Calculated properties

| Compound | Space group | Functional | Polycrystalline shear modulus in the Voigt-Reuss-Hill approximation [GPa] | Young's modulus (Voigt–Reuss–Hill average) [GPa] | Highest Γ-point phonon frequency of the simulation cell [cm⁻¹] |
|---|---|---|---|---|---|
| NaLiTa2O6 | Cmmm | MACE-MPA-0 (machine-learned potential) | 104.0 | 251.5 | 895.7 |